Formula & Theory & Remark & Result \\
\hline
interstitial O in amorphous In-Ga-Zn oxide (In:Ga:Zn = 2:1:1) & r²SCAN & a learned potential made the glass; not checked against measurements, and a related check on crystals missed & site-to-site standard deviation of the 0/-2 thermodynamic transition level 0.22 eV; standard deviation σ of the site-resolved (0/-2) charge-state transition levels referenced to the valence-band maximum 0.21 eV \\
amorphous InGaZnO4 (quenching rate = 3 K/ps) with one O atom replaced by N & HSE & a learned potential made the glass; not checked against measurements, and a related check on crystals missed & site-to-site standard deviation of the +1/-1 thermodynamic transition level 0.21 eV; standard deviation σ of the site-resolved (+1/-1) charge-state transition levels referenced to the valence-band maximum 0.22 eV \\
H_i defect in amorphous In-Ga-Zn oxide, cation ratio In:Ga:Zn = 5:1:6 & DD-PBE0 & a learned potential made the glass; not checked against measurements & std. dev. among sites of the +1/-1 transition energy level (only hydride sites kept for q = -1) 0.16 eV \\
O_i defect in amorphous In-Ga-Zn oxide, cation ratio In:Ga:Zn = 5:1:3 & r²SCAN & a learned potential made the glass; not checked against measurements, and a related check on crystals missed & site-to-site standard deviation of the 0/-2 thermodynamic transition level 0.11 eV; standard deviation σ of the site-resolved (0/-2) charge-state transition levels referenced to the valence-band maximum 0.15 eV \\
an O vacancy holding two H in amorphous In-Ga-Zn oxide (In:Ga:Zn = 2:3:1) & HSE & a learned potential made the glass; not checked against measurements; the RPA puts such levels lower in energy & site-to-site standard deviation of the +2/0 thermodynamic transition level 0.16 eV; site-to-site standard deviation of the +2/0 thermodynamic transition level, allowing any energy-lowering hop in each charge state 0.21 eV \\
single F-for-O substitution in an amorphous oxide with cation composition In:Ga:Zn = 2:1:2 & HSE & a learned potential made the glass; not checked against measurements; some sites trap no further electrons; some of its traps are shallow in r2SCAN, and may ionise in a larger cell & site-to-site standard deviation of the +1/-1 thermodynamic transition level 0.29 eV \\
N on O's site in amorphous In-Ga-Zn oxide (In:Ga:Zn = 1:1:4) & DD-PBE0 & a learned potential made the glass; not checked against measurements, and a related check on crystals missed; a single hole may be bound too weakly & site-to-site standard deviation of the +1/0 thermodynamic transition level 0.39 eV; site-to-site standard deviation of the 0/-1 thermodynamic transition level 0.33 eV; standard deviation σ of the site-resolved (+1/0) charge-state transition levels referenced to the valence-band maximum 0.37 eV; standard deviation σ of the site-resolved (0/-1) charge-state transition levels referenced to the valence-band maximum 0.34 eV \\
H_i defect in amorphous In-Ga-Zn oxide, cation ratio In:Ga:Zn = 3:2:1 & HISS & a learned potential made the glass; not checked against measurements; some of its traps are shallow in r2SCAN, and may ionise in a larger cell & site-to-site standard deviation of the +1/-1 thermodynamic transition level 0.20 eV; site-to-site standard deviation of the +1/-1 thermodynamic transition level, allowing any energy-lowering hop in each charge state 0.19 eV \\